[hybrid DFT (HSE06)] tetragonal SrHfO₃ (space group #140), Bi_Hf defect, on 1 of 8 sublattice sites (remark: doubtful: it includes the strain energy of another functional's geometry): substitution energy = 9.6 eV
[r²SCAN+rVV10] orthorhombic NbW₃Se₈ (space group #44), Sb_W defect (site 1 of 2), on 1 of 6 sublattice sites: N(E) within ~0.4 eV of EF = 0.207 states/eV per atom
[PET-OMat-S (machine-learned potential)] Nb4CoAg2 (space group Cmmm): cell volume per atom = 17 Å³ per atom
[DFT (PBEsol)] MnAsSe, (001) slab, film thickness ~8 Å, plane indexed on the ordered lattice, Sb replacing the outermost As atoms: ⟨dNN⟩ = 2.364 angstrom, vertical height h between the lowest and highest atoms = 7.423 angstrom, separation between a replacement atom and the closest atom in the rest of the thin film = 2.601 angstrom
[DFT (r2SCAN)] Hg5S3Se2 (space group C2), Cl substituting for S (site 2 of 2), 16.7% Cl: a-axis lattice constant = 13.63 angstrom, b lattice parameter = 6.105 angstrom, cell parameter along the c axis = 9.602 angstrom, average bond length at the dopant site (4 nearest neighbors) = 2.939 angstrom, atomic volume change ΔΩ/Ω0 = 3.353 %
[DFT (r2SCAN)] monoclinic Ga₃Al₂PAs₄ (space group #8): cell volume per atom = 22 Å³ per atom
[DFT-LDA] AlB2-type MgB₂, (101̄1)-oriented surface, 8.5 Å slab (remark: doubtful: it includes the strain energy of another functional's geometry): E_surf = 2.3 J m-2
[HSE03] rhombohedral RbPdF₆ (space group #166), (112̄0)-oriented surface, 3.9 Å slab (remark: doubtful: the cells may be in different spin or electronic states, so their differences needn't come from the stated change): N(E) within ~0.2 eV of EF = 0.563 states/eV per atom
[DFT-LDA] In6AlSb7 (space group Cm), Sn substituting for In (site 4 of 6), 1 in 18 (remark: doubtful: it includes the strain energy of another functional's geometry): substitution energy = 0.8 eV
[DFT (PBEsol)] cubic TiRh₇ (space group #225), v_Ti× defect, in the titanium-rich limit, using a cell of 32 atoms (remark: doubtful): defect formation enthalpy ΔHf = 3.9 eV
[DFT (PBEsol)] stannite Cu2CdSnSe4 (space group I-42m), W substituting for Cu, 1 in 8: computed HOMO-LUMO gap = 0.000 eV
[hybrid DFT (HSE06)] chalcopyrite CdSnP₂, Au_Cd defect, on 1 of 8 sublattice sites: computed max. energy gap near EF = 0.911 eV, computed HOMO-LUMO gap = 0.000 eV; vs lab value: undoped CdSnP2 (I-42d): band gap 1.16 eV (300 K, reflectance spectra)
[rev-vdW-DF2] tetragonal Ta₈Mo (space group #139), Hᵢ× defect, 27-atom supercell, elemental reference states (remark: doubtful: it includes the strain energy of another functional's geometry): defect formation enthalpy ΔHf = -0.4 eV
[PBEsol+D3(BJ)] tetragonal BiOBr (space group P4/nmm), sheet, 3 layers: electron affinity (EA) = 4.9 eV
[hybrid DFT (HSE06)] Hf2Ge (space group P-62m): N(E) within ~0.4 eV of EF = 0.345 states/eV per atom
[hybrid DFT (HSE06)] Ag2InSe2S (space group Cc), Ga substituting for In, 1 in 6: substitution energy = -0.2 eV
[HSE12] Y3ZrRh4 (space group P4/mmm): N(E) within ~0.4 eV of EF = 0.389 states/eV per atom
[hybrid DFT (HSE06)] cubic HgF₂, (110)-oriented surface, 3.9 Å slab: ⟨dNN⟩ = 2.310 angstrom, slab thickness d between the centres of the outermost atoms = 2.069 angstrom, minimum interatomic distance = 2.310 angstrom
[OFR2] trigonal MgZn₂O₃ (space group #164), (112̄0)-oriented surface, 4.5 Å slab (remark: doubtful: it includes the strain energy of another functional's geometry): E_surf = 2.0 J m-2
[DFT (r2SCAN)] rhombohedral Nb₂Cr₃Al (space group #166), Al_Nb× defect, supercell size: 24 atoms: mean radial displacement of the defect's first coordination shell (positive outward) = -0.010 angstrom, largest displacement magnitude among host-lattice atoms = 0.052 angstrom
[DFT (r2SCAN)] cubic spinel ZnGa₂O₄, Rh_Zn defect, 25% Rh-doped: total magnetization of the cell = 3 Bohr magnetons, largest on-site spin moment = 2.011 Bohr magnetons
[PET-OMat-S (machine-learned potential)] tetragonal SrLa₂Ag (space group #99), v_La× defect (next to 4 Ag, 8 La and 1 Sr), 32-atom supercell, elemental reference states: defect formation enthalpy ΔHf = 1.1 eV
[r²SCAN+rVV10] orthorhombic ZrNi₅B₂ (space group #71), (010)-oriented surface, 15.2 Å slab (remark: doubtful: it includes the strain energy of another functional's geometry): E_surf = 2.9 J m-2
[DFT (r2SCAN)] monoclinic In₈P₃AsSb₄ (space group #6), v_In× defect (site 7 of 8), 32-atom supercell, elemental reference states: defect formation enthalpy ΔHf = 3.4 eV
[HISS] rhombohedral Cs₂SnHgBr₆ (space group #148), (112̄0)-oriented surface, 12.0 Å slab: computed bandgap energy = 2.1 eV
[rev-vdW-DF2] monoclinic ordered In₀.₂₅Al₀.₇₅P (space group #7), Al_In× defect, supercell size: 32 atoms: computed max. energy gap near EF = 1.795 eV, computed HOMO-LUMO gap = 1.795 eV
[MACE-MPA-0 (machine-learned potential)] tetragonal Hf₄FeGa (space group #124): formation energy per atom = -0.3 eV/atom
[r²SCAN+SOC] trigonal Nb₂W₃Si₃C₈ (space group #156): formation energy per atom = 0.2 eV/atom
[DFT (r2SCAN)] orthorhombic ScTaC₂ (space group #59), B_C defect (next to 2 Sc and 4 Ta), 25% B-doped: N(E) within ~0.4 eV of EF = 0.264 states/eV per atom
[DFT (PBEsol)] orthorhombic NiYb (space group #62), (010)-oriented surface, 5.8 Å slab: electron affinity (EA) = 3.2 eV
[BEEF-vdW] Lu4PdPt3Si4 (space group C2): N(E) within ~0.4 eV of EF = 0.556 states/eV per atom
[DFT (PBEsol)] monoclinic In₄Al₂P₂SbAs₃ (space group #6): excess enthalpy over a mechanical mixture of Pm In₂AlPAs₂ and Pm In₂AlPSb₂ = 11.17 meV per atom